Computed values

With r²SCAN, we obtain for the N–O complex (N_Si–O_i) in Si (spin magnetic moments of 1 and 0 μB in charge states 0 and -1, respectively) (remark: such values missed their lab check) an emission width at 0 K (hole capture at charge -1) of 0.18 eV. Calculations on Al on Si's site next to a vacancy of N in beta-Si3N4 [P63/m] (on the N site with 3 Si neighbours at a mean 1.74 Å, net spin 1 μB at charge -1 and 0 μB at charge -2) with DD-r2SCAN (remark: the pair isn't bound at some charges; such values missed their lab check) yield an emission width at 0 K (electron capture at charge -1) of 0.60 eV and an emission width at 0 K (hole capture at charge -2) of 0.60 eV. Calculations on Ag on C's site in C [Fd-3m] (net spin 2 μB at charge -1 and 1 μB at charge -2) with DD-r2SCAN (remark: the spin is unsure; such values missed their lab check) yield an emission width at 0 K (electron capture at charge -1) of 0.16 eV and an emission width at 0 K (hole capture at charge -2) of 0.16 eV. Calculations on the Si–H complex (Si_C–H_i) in 4H-SiC (C site with quasi-cubic stacking, spin magnetic moments of 1 μB in the 0 charge state and 0 μB in the -1 charge state, with the 0 state in a metastable atomic configuration) with DD-r2SCAN (remark: one charge is never the lowest (negative U); such values missed their lab check) yield an emission width at 0 K (electron capture at charge 0) of 0.39 eV and an emission width at 0 K (hole capture at charge -1) of 0.35 eV. Calculations on a substitutional Au impurity at the Hf site (Au_Hf) in Hf1 O4 Zr1 [Pc, No. 7] (spin magnetic moments of 1 and 0 μB in charge states 0 and -1, respectively) with HISS (remark: the host also self-traps holes; such values missed their lab check) yield an emission width at 0 K (hole capture at charge -1) of 0.50 eV. With DD-r2SCAN, we obtain for the Be–vacancy complex (Be_Al–V_N) in Al1 N1 (spin magnetic moments of 0 and 1 μB in charge states +2 and +1, respectively) (remark: such values missed their lab check) an emission width at 0 K (electron capture at charge +2) of 0.56 eV and an emission width at 0 K (hole capture at charge +1) of 0.56 eV. With r²SCAN, we obtain for the In–N complex (In_Ga–N_i) in Ga1 N1 (spin magnetic moments of 1 and 0 μB in charge states 0 and -1, respectively) (remark: the pair isn't bound at some charges; such values missed their lab check) an emission width at 0 K (hole capture at charge -1) of 0.42 eV. Calculations on Hf on Si's site next to interstitial F in α-quartz SiO2 [P3221] (net spin 1 μB at charge 0 and 0 μB at charge -1, in a metastable form at charge 0) with DD-r2SCAN (remark: such values missed their lab check) yield an emission width at 0 K (electron capture at charge 0) of 0.79 eV and an emission width at 0 K (hole capture at charge -1) of 0.64 eV. With HSE, we obtain for a substitutional C impurity at the O site (C_O) in Hf1 O2 [Pca21, No. 29] (4-coordinate O site, mean O–Hf bond length 2.18 Å, spin-only moments 1 μB (charge +5) and 0 μB (charge +4)) (remark: it has rearranged away from the named sites; one charge is never the lowest (negative U); an unsure charge correction; a lower structure may be missing; such values missed their lab check) an emission width at 0 K (electron capture at charge +5) of 0.65 eV.